Calculated properties

AlZnTi2 in P4/mmm, tetragonal, (001) surface by PBEsol -> surface energy 2.03 J/m²
NbCo6Al5 in Cmmm by r2SCAN -> bulk modulus 179 GPa
MgAg2GeS4 in Pc, monoclinic by r2SCAN -> formation energy -0.66 eV per atom
thallium arsenic selenide in R3m, rhombohedral, (11-23) surface by r2SCAN -> surface energy 0.16 J/m²
In2HgTe in R-3m, rhombohedral, (21-34) surface by r2SCAN+rVV10 (remark: perhaps lowered by a distortion) -> surface energy 0.48 J/m²
Nb2Ta3Ge4 in P2_1/c, monoclinic, (30-2) surface by r2SCAN -> surface energy 1.68 J/m²
Rb2Pb2Se3 in I213, neutral Se vacancy by r2SCAN+rVV10 -> change of the net moment by a vacancy 0.00 μB
Ca3In2Cl8 in C2/m by r2SCAN+U, scaled to measurement -> energy of Mn²⁺'s emission from r2SCAN+U 1.95 eV
L10 CrPt in P4/mmm, (201) surface by r2SCAN -> work function 4.49 eV
GaZrHf2N in Cmcm, orthorhombic, (130) surface by the study of adsorption in HSE06+D4 (starting from r2SCAN's structures) -> adsorption energy of H by HSE06+D4 -1.40 eV
Fe13Si3 in Pm-3m, cubic, neutral iron vacancy (VFe) by r2SCAN -> change of the net moment by a vacancy -0.72 μB
CoMoC2O4N2H8 in P21/c by r2SCAN -> density 2.66 g/cm³, energy above competing phases 73 meV/atom, cohesive energy 4.39 eV/atom